Simulation summary

a 3-atom Re cluster on monolayer WSe2, lowest heaped or upright form
functional: r2SCAN+rVV10
shortest Re-Re distance in the cluster: 2.16 angstrom
nearest-neighbor distance to a surface Se atom: 2.41 angstrom
Σq_Bader over the cluster atoms: 0.48 e
total Hirshfeld spin moment of the cluster: 0.9 μ_B
E_adh (vs. isolated cluster at its as-adsorbed geometry, positive if bound): 3.18 eV

non-crystalline Si3N4 with 4.3 surface NH2 and 4.3 surface NH per square nanometer, tetrakis(dimethylamido)hafnium adsorbed on a full inhibitor layer of butylamine (bound by BuNH2 → C4H11N*; 1.7 per nm²), less one molecule per cell,, lateral cell area 1.16 nm², under 10 Pa of gas
functional: transition-state theory on ωB97M-V//r2SCAN+rVV10
remark: not checked against measurements; one patch of a glass that a learned potential made; the slab has a lower form; with estimated vibrations
log10 of the fractional coverage of physisorbed or chemisorbed intact molecules in equilibrium with the gas at 250 °C, not counting reactions: -2.8

a-InGaZnO (In:Ga:Zn = 4:2:3), H atom (neighbours Zn at 1.61 Å (which has 3 O), Zn at 2.01 Å (4 O); nearest O at 2.33 and 2.59 Å) at interstitial H (charge -1; as H on metal; nearest metals Zn at 1.6 Å, Zn at 2.0 Å, Ga at 2.5 Å, In at 3.2 Å and In at 3.2 Å)
functional: HSE06 on r2SCAN geometries
remark: such values missed their lab check, which had only other elements; a learned potential made the glass; usually not the lowest form at this charge
electric quadrupole coupling constant C_Q of the ²H nucleus: 0.051 MHz
electric field gradient asymmetry parameter: 0.26

monoclinic As2Se3 in P21/c, point defect F(Se), Wyckoff position 4e, coordinated by 2 As at 2.41 Å on average
functional: HSE
remark: this method missed its lab check
(+1/0) thermodynamic transition level above the valence band edge: 0.97 eV
(+1/0) thermodynamic transition level below the conduction band edge: 1.08 eV
(0/−1) thermodynamic transition level above the valence band edge: 1.22 eV
(0/−1) thermodynamic transition level below the conduction band edge: 0.83 eV

amorphous Al2O3 with 7.2 OH/nm², W(CO)6 adsorbed, 1.11 nm² of surface per supercell
functional: r2SCAN+rVV10
remark: not checked against measurements; includes a surface proton's move; one patch of a glass that a learned potential made; the slab has a lower form
molecular E_ads, negative for exothermic adsorption: -0.81 eV

vacuum-separated HfO2 (110) slab containing 6 cation planes and constructed from the tetragonal structure (space group P42/nmc), indexed with a = 3.6 Å, b = 3.6 Å, c = 5.2 Å, O adatoms in a peroxo configuration, 2 per 26 Å² cell on each face
functional: one-shot HSE06 on r2SCAN+rVV10 orbitals and geometries
remark: not checked against measurements
surface energy (mean of both faces, relative to the crystal and free O2 at 0 K): 2.02 J m-2
relative energy (references: bulk monoclinic P21/c and free O2, 0 K): 702.9 meV per cation
energy of the uncleaved crystal above the bulk monoclinic phase (space group P21/c): 155.5 meV per cation

Si(100)-(2×1) with one OH and one H coadsorbed on each dimer in a non-alternating arrangement along the row, intact adsorbed HfF4, coverage 0.85 × 10¹⁴ cm⁻²
functional: r2SCAN on r2SCAN+rVV10 geometries
E_vac(with adsorbate) − E_vac(without adsorbate): 0.89 eV

S adsorbed on clean Cu(110), coverage 5.6 nm⁻², reaction S(g) → S(surface), periodic surface cell, 0.72 nm² in area
functional: r2SCAN+rVV10
remark: this method missed its lab check
mean reaction energy between zero coverage and this coverage: -5.11 eV